Simulation summary

La$_2$OS$_2$ in Pnma, no. 62 by hybrid DFT (HSE06) → high-frequency dielectric constant 5.27, refractive index 2.30, double refraction 0.108, normal-incidence reflectance below the band gap 0.155, electronic polarizability 16.4 Å³ per formula unit
YbAl3(BO3)4 in R32 by DFT (r2SCAN) → closest B–O contact distance 1.37 angstrom, closest Al–O contact distance 1.86 angstrom, closest Yb–O contact distance 2.30 angstrom